Simulation summary

compound	space group	case	method	remark	result
(100)-oriented HfF4 surface	-	top Hf atom (originally bonded to 6 F) carrying 3 HCOO (the surface has 3 F fewer), 1.52 nm² slab cell	r2SCAN+rVV10	-	QTAIM charge of the Hf atom 2.93 e; total Bader charge on the ligands -1.99 e; Δz(Hf), outward positive 0.06 Å; minimum Hf-surface bond length 2.06 Å; number of bonds still linking the Hf atom to the surface 5
fluorite-type CoSi2	-	palladium-on-cobalt substitution	RPBE	not checked against measurements	elastic dipole P, with P_ij = P δ_ij (positive for expansion of the host) 9.2 eV
sinoite (Si2ON2)	-	copper interstitial defect	r²SCAN	this charge state isn't settled	shortest Cu–O separation, defect charge -2 2.16 Å; shortest Cu–Si separation, defect charge -3 2.32 Å
the reaction Ru(CH2CHCHCH2)* → Ru* + CH2CHCHCH2* on Ru(0001)	-	-	optB88-vdW//rev-vdW-DF2	the same calculation in rev-vdW-DF2 missed its lab check	E_TS − E_IS, with the adsorbed reactant as initial state 0.44 eV
gaseous CoClBr2⁻	-	quartet, anion of: dibromochlorocobalt	ωB97X-D3(BJ)	-	interatomic distance d(Co-Cl) 2.213 Å; center-to-ligand Co-Br separation 2.361 Å; Br-Co-Br bond angle 119 °; bromine–cobalt–chlorine angle 120 °
Ga-doped rutile TiO2 with 2 Ga replacing Ti and 1 O vacancy per 8 formula units	-	coherent epitaxial (101) film on MoO2, most stable of the arrangements tested, P1 structure	r2SCAN+rVV10	not checked against measurements; for one orientation of the dopants	mean distance between gallium and its coordinating neighbours 1.940 Å; minimum bond length around Ga 1.864 Å; effective number of nearest neighbors around Ga 4.8; max. Ga displacement from ideal site 0.42 Å; mean distance between titanium and its coordinating neighbours 1.944 Å; minimum bond length around Ti 1.731 Å
CH3I(ads) on NiSi(111) with Ni/Si termination	-	-	optB88-vdW//rev-vdW-DF2	the same calculation in rev-vdW-DF2 missed its lab check on binding energies	harmonic free energy of adsorption at 10 Pa and 200 °C 0.46 eV; harmonic free energy of adsorption at 10 Pa and 300 °C 0.68 eV; harmonic free energy of adsorption at 10 Pa and 400 °C 0.89 eV
product complex of the gas-phase reaction CoCp2 + Si(OH)(NH2)3 → Co(OSi(NH2)3)Cp + CpH	-	doublet; second reactant: a molecular model of a silanol on nitride; surface modeled: silicon nitride	ωB97X-D3(BJ)	-	S − S(separated reactants) at 298 K and 1 bar -166.0 J/(mol K); internuclear distance R(Co–N) of the additional bond between the two reactant fragments 1.99 Å; Mayer bond order for the additional inter-reactant Co-N bond 0.54; Hirshfeld group charge Q of the atoms originating from the first reactant 0.09 e; total spin population on the atoms of the first reactant 0.96
isolated Cl⁰–Ag⁰ atom pair	-	state: lowest found, energy reference: free atoms	scalar-relativistic MP2	not checked against measurements	pair interaction energy at an interatomic distance of 0.7 Å 507.8 eV; pair interaction energy at an interatomic distance of 0.8 Å 299.4 eV; pair interaction energy at an interatomic distance of 0.9 Å 178.8 eV; pair interaction energy at an interatomic distance of 1 Å 109.6 eV; pair interaction energy at an interatomic distance of 1.1 Å 68.68 eV; pair interaction energy at an interatomic distance of 1.2 Å 43.43 eV
SF6 adsorbed on fluorinated monoclinic HfO2(-111), with 18.3 F per nm²	-	coverage 0.76 per nm², intact	r2SCAN+rVV10	the surface is metastable, as it has a lower form	E_def,surf 0.02 eV; energy cost of distorting the adsorbate from its free geometry to its adsorbed geometry 0.01 eV; interaction energy between the distorted adsorbate and distorted surface -0.39 eV; non-local van der Waals contribution to the adsorption energy -0.28 eV
a (001) superlattice of rock-salt MgO and BeO	-	2 and 1 cation planes in turn, stress-free, space group Cc, pseudocubic axes a ≤ b, single domain at 0 K and fixed strain	PBEsol	not checked against measurements; the rock-salt cell is probably only metastable; functionals give different forms of the rock-salt cell; functionals disagree over twofold along one direction; functionals give different space groups; r2SCAN+rVV10 misses the rise in permittivity seen in real (Be,Mg)O films	minimum eigenvalue of the total (electronic + ionic) dielectric tensor 8.86; middle principal value of the diagonalised static permittivity tensor 9.02; largest eigenvalue of the static dielectric tensor 10.8
Al_Hf–V_O pair at the 180° (010) DW in polar o-phase Hf0.5Zr0.5O2 (Pca2_1)	-	tetragonal distortion pattern retained, polar layers in registry, alternating cation planes along [001], q = +1, defect pair at fractional coordinates (0, 0, 0) and (0.25, -0.25, -0.25) of the nonpolar parent, 3-coordinate O site, 53 Å² of wall per pair, wall migration without oxygen leaving its cation tetrahedron	LDA on r2SCAN+rVV10 geometries	not checked against measurements	domain-wall propagation barrier in the absence of the defect, at equal wall area 0.080 eV
t-ZrO2	-	sodium-on-zirconium substitution	HSE06	-	zero-phonon line for electron capture in charge state +3 4.71 eV; relaxation energy for electron capture in charge state +3 1.49 eV; mean energy of the phonons coupled to electron capture by a center of charge +3 77 meV; lower-bound Huang-Rhys factor for capture of an electron by the defect with charge +3 19.4; configuration-coordinate crossing-point barrier for electron capture by the +3 charge state 1.75 eV; PL peak position for radiative electron capture by the +3 charge state 3.22 eV
Ge(100)-(2×1):H with H–Ge–Ge–H dimers	-	surface Ge atom (bonded to 4 Ge; 1.3 Å below the surface's top heavy atom; one of 8 alike)	r2SCAN+rVV10	-	shortest Ge–Ge bond length 2.44 Å; d_max(Ge–Ge) 2.48 Å
interstitial Cl in non-crystalline In-Zn oxide of metal ratio In:Zn = 2:1	-	charge -1, as a chloride ion, with Cl bonded to Zn at 2.61 Å, In at 2.69 Å, In at 2.91 Å	r²SCAN	a learned potential made the glass	harmonic frequency of the defect's highest localized mode with the host clamped 218 cm⁻¹; Bader partial charge on that chlorine -0.71 e
P21/c Hf0.5Zr0.5O2 with 3.12% of the cations replaced by Te	-	relaxed lattice parameters and positions (zero stress), one Zr16Hf15TeO64 SQS, no configurational averaging	LDA	not checked against measurements	average high-frequency dielectric constant ε_∞ 5.22
dissociation of aqueous [Ru(C3H4N2)(H2O)5]²⁺ into [Ru(C3H4N2)(OH)(H2O)4]⁺ and H⁺	-	ligand, in any protonation state: pyrazole	PBE0-D3(BJ)/SMD//B3LYP-D4 with 12 explicit outer waters	the same calculation in ωB97M-V/SMD missed its lab check; the method's mean absolute error on like measurements is 2.2 log units	dissociation constant (pKa, 25 °C) 6.2
θ-Al2O3	C2/m, #12	aluminum-site vacancy, charge 0, spin 3/2, on the Al site with 4 O at a mean 1.77 Å, about C2 symmetry, nucleus: Al with 6 O at 1.86 to 2.03 Å, 4.35 Å from the atom with the most spin, mean of 2 alike	r2SCAN on HSE06 geometries	the ground state is unsure; the isotropic part lacks core polarization	²⁷Al isotropic hyperfine coupling constant -3.81 MHz; ²⁷Al dipolar hyperfine coupling b (A_∥ = a_iso + 2b) 0.26 MHz
wz-GaN:Mg,Ti with 16.7% Mg and 16.7% Ti as percentages of all cation sites	-	(0001) monodomain film, in-plane biaxial strain 0%, a single quasi-random Ga32Mg8Ti8N48 configuration	LDA	the same calculation in r2SCAN+rVV10 missed its lab check	piezoelectric modulus d33,f of a laterally clamped film along the surface normal 4.24 pm/V
LiMg2Tl	Fm-3m, #225	at the r2SCAN equilibrium geometry	HSE06 + Boltzmann transport with a constant relaxation time	the same calculation in r2SCAN missed its lab check on Hall coefficients for a constant mean free path; the lattice has imaginary phonons at 295 K in one or more functionals	ordinary R_H at 295 K (low-field limit, negative if electron-like) 8.14 ×10⁻¹⁰ m³/C
NiAl	Pm-3m, #221	palladium-on-nickel substitution	r²SCAN	not checked against measurements	ΔE_f relative to the most stable Pd site (Ni-rich limit set by E_f = 0 for a native defect) 0.09 eV; ΔE_f relative to the most stable Pd site (Al-rich limit set by E_f = 0 for a native defect) 0.00 eV; defect formation energy relative to the lowest-energy Pd site, with chemical potentials halfway between their extremes 0.00 eV
amorphous indium gallium zinc oxide with an atomic ratio of In:Ga:Zn = 1:3:2	-	O atom (bonded to 1 In and 2 Ga; to 1 In, 2 Ga and 1 Zn without the defect; 3.78 Å from the defect) at an O vacancy holding one H (charge -1; as H on metal; the missing O was bonded to 2 Ga and 1 Zn; nearest metals Zn at 1.2 Å, Ga at 1.8 Å, Ga at 2.2 Å, Zn at 3.1 Å and Zn at 3.6 Å)	LAK on r2SCAN geometries	such values missed their lab check; a learned potential made the glass; metals trap two of the electrons, and in HSE06 such forms are almost never as stable as charge +1; includes a lasting rearrangement of the glass	¹⁷O quadrupolar coupling constant C_Q 3.71 MHz
amorphous InGaZnO4 with a low mass density of 4.75 g cm⁻³	-	O atom (bonded to 2 Ga and 1 Zn; 3.14 Å from the defect) at an O vacancy (charge 0; the missing O was bonded to 1 In, 1 Ga and 1 Zn; nearest metals In at 1.5 Å, Zn at 1.7 Å, Ga at 2.7 Å, Zn at 2.9 Å and Zn at 3.5 Å)	HSE06 on r2SCAN geometries	such values missed their lab check; a learned potential made the glass; includes a lasting rearrangement of the glass	¹⁷O quadrupolar coupling constant C_Q 4.80 MHz
gaseous TaHF3⁻	-	singlet, anion of: trifluorohydridotantalum	r2SCAN-D4//ωB97X-D3(BJ)	-	electronic energy of the triplet state with respect to the singlet state 0.28 eV
gas-phase reaction B(NMe2)(OiPr)2 → B(OiPr)2 + NMe2	-	-	PBE0-D3(BJ)	not checked against measurements	bond dissociation enthalpy, ΔH_298 454.0 kJ/mol; entropy of reaction at 298 K and 1 bar 208 J/(mol K)
Ti3AlC2 MAX phase	-	at the r2SCAN equilibrium geometry	HSE06 + Boltzmann transport with a constant mean free path	the same calculation in r2SCAN missed its lab check; so anisotropic that a polycrystal's value can lie far from the mean	ordinary Hall effect (OHE) coefficient in a weak a-axis magnetic field at 295 K (negative for electrons) 3.64 ×10⁻¹⁰ m³/C; ordinary Hall resistivity per unit field ρ_H/B at 295 K for weak B along c (negative for electron-like conduction) 3.15 ×10⁻¹⁰ m³/C; orientationally averaged weak-field ordinary Hall coefficient at 295 K 3.48 ×10⁻¹⁰ m³/C
silylation channel of the gas-phase NbF5 + Si2H6 reaction leading to Nb(SiH3)F4 + SiH3F	-	-	ωB97X-D3(BJ)	-	length of the first reactant's niobium–fluorine bond undergoing reaction 1.87 Å; Mayer bond order of the reacting Nb-F bond in the first reactant 0.93; Hirshfeld partial charge on the Nb atom of the first reactant 1.16 e; Si–Si distance of the second reactant's reacting bond 2.33 Å; order of the reacting silicon-silicon bond in the second reactant from Mayer analysis 0.95; Hirshfeld partial charge on Si at the reaction site of the second reactant 0.2 e
6-atom rhodium cluster on the (111) surface of platinum	-	not reacted with the substrate	PBEsol	the same calculation in r2SCAN+rVV10 missed its lab check; the program warned about an electronic state; its magnetic state differs between methods	energy of the heaped or upright form less the flat-lying form 0.96 eV
amorphous indium-gallium oxide (1:2 In:Ga)	-	O atom (bonded to 2 In and 1 Ga at 1.86 to 2.17 Å), non-defective cell, melt-quench realization 2	HSE06 on r2SCAN geometries	such values missed their lab check; a learned potential made the glass	¹⁷O quadrupolar coupling constant C_Q -3.80 MHz
the aqueous cleavage of the Ge-Ge bond of GeH(GeH3)F-GeH3 (a cluster model of germanium) by water	-	3 further explicit waters, in pure water, associative path	LC-ωPBE-D3(BJ)/SMD//B3LYP-D4	this method missed its lab check; in ωB97M-V/SMD it lies below a neighboring minimum, so is no barrier from that side	Gibbs free energy change at 25 °C from the isolated reactants to the third transition state (transfer of hydrogen) 141.8 kJ/mol
elementary step Ir(CO)3* → Ir(CO)2* + CO* on Si-terminated IrSi(011) (b < a < c setting)	-	-	r2SCAN+rVV10//rev-vdW-DF2	the same calculation in rev-vdW-DF2 missed its lab check	E_TS − E_IS, with the adsorbed reactant as initial state 0.66 eV
transition state for diffusion of C into the Ru/Si-terminated CsCl-type RuSi(110) surface	-	C coverage 1.4 atoms/nm², between the most stable subsurface sites at depths of up to 2.15 Å and 2.15–4.3 Å	rev-vdW-DF2	-	perpendicular height of carbon measured from the outermost atoms of the clean surface -2.76 Å; shortest d(C–Si) 1.80 Å; shortest d(C–Ru) 1.91 Å; Bader effective charge of C -1.37 e